According to r²SCAN+rVV10, GaCl2F (space group Pnna) has an electrons per atom (filled shells, Ga 4s) of 0.7, a band centre from the valence band top (filled shells, Ga 4s) of -7.14 eV, an electrons per atom (filled shells, Ga 4p) of 0.8, a band centre from the valence band top (filled shells, Ga 4p) of -2.90 eV, an electrons per atom (filled shells, Cl 3p) of 5.3 and a band centre from the valence band top (filled shells, Cl 3p) of -1.15 eV. At the DFT (r2SCAN) level, K$_2$NaIrH$_6$ (space group Fm$\bar{3}$m) shows an electrons per atom (filled shells, K 3p) of 6.0, a band centre from the valence band top (filled shells, K 3p) of -12.51 eV, an electrons per atom (filled shells, Ir 5d) of 8.1, a band centre from the valence band top (filled shells, Ir 5d) of -0.93 eV, an electrons per atom (filled shells, H 1s) of 1.3 and a band centre from the valence band top (filled shells, H 1s) of -2.32 eV. According to DFT (r2SCAN), Y$_3$Ir$_2$PdSn$_3$ (space group P$\bar{6}$2m) has a permittivity at 633 nm (ε1) of 3.0 and a permittivity at 633 nm (ε2) of 17. At the DFT (r2SCAN) level, Tl2MnInO6 (space group P1) shows a states at Fermi level with spin-orbit coupling of 0.06 per eV per atom. According to DFT (r2SCAN), VFeAl (space group I4mm) has a field gradient Vzz (V) of 1.77 ×10²¹ V/m², a field gradient's asymmetry (V) of 0.00, a quadrupole coupling size (V) of 2.23 MHz, a highest NQR line (V) of 0.478 MHz, a field gradient Vzz (Fe) of -0.41 ×10²¹ V/m² and a field gradient's asymmetry (Fe) of 0.00. According to r²SCAN+rVV10 shifted to the HSE06 gap, C$_6$H$_{16}$Cl$_6$HfN$_2$S$_2$ (space group P2$_1$/c) has a refractive index at long wavelengths of 1.76, an electronic permittivity of 3.08, a refractive index at 589 nm of 1.79, a birefringence at long wavelengths of 0.160, a birefringence at 589 nm of 0.178 and a Abbe number of 30. According to DFT (r2SCAN), SrPd$_4$Pt (space group Cmmm) has a states at Fermi level with spin-orbit coupling of 0.86 per eV per atom. According to DFT (r2SCAN), MgAg$_7$ (space group Fm$\bar{3}$m) has an absorption of a small sphere in water (400 to 700 nm) of 48 μm²/μm³ and an absorption of a small sphere in water (700 to 1350 nm) of 0.53 μm²/μm³. At the r²SCAN+rVV10 shifted to the HSE06 gap level, Tl$_2$PbI$_4$ (space group C2/m) shows a calculated onset above band gap of 0.45 eV, an onset of direct absorption at 10 per μm of 3.27 eV, a direct absorption at 589 nm of 0.00 per μm and an efficiency of an ideal solar cell 0.5 μm thick by direct absorption of 9.3 %. According to DFT (r2SCAN), V$_7$Mo (space group R$\bar{3}$m) has a shear modulus of 30.2 GPa, a Young's modulus of 85.3 GPa, a Poisson ratio of 0.41, a density of 6.89 g/cm³, a hydrostatic bulk modulus of 166 GPa and a universal anisotropy index of 6.3. According to DFT (r2SCAN), Sc$_3$RhCu$_2$ (space group P$\bar{3}$m1) has a colour CIELAB (L*) of 69, a colour CIELAB (a*) of 4, a colour CIELAB (b*) of 12 and a colour CIELAB (C*) of 12. According to DFT (r2SCAN), LaRhPdSnAs (space group P4/nmm) has an interband ε2 (3 eV) of 9.4 and an interband ε2 (5 eV) of 8.2. At the DFT (r2SCAN) level, Mn$_5$Al$_2$B$_2$ (space group Cmce) shows a field gradient Vzz (Al) of 2.23 ×10²¹ V/m², a field gradient's asymmetry (Al) of 0.85, a quadrupole coupling size (Al) of 7.90 MHz, a highest NQR line (Al) of 2.14 MHz, a field gradient Vzz (B) of 0.16 ×10²¹ V/m² and a field gradient's asymmetry (B) of 0.18. At the DFT (r2SCAN) level, PtSnO4 (space group I41md) shows a volume of 11.5 Å³ per atom. At the r²SCAN shifted to the HSE06 gap level, Cu2ZrTe2S (space group C2/m) shows a refractive index at 589 nm (along b) of 3.59, a refractive index at 589 nm (at 32° from a) of 3.80 and a refractive index at 589 nm (at 23° from c) of 4.20. At the DFT (r2SCAN) level, Pt4Ga3Al (space group R3) shows an energy of formation of -0.78 eV per atom.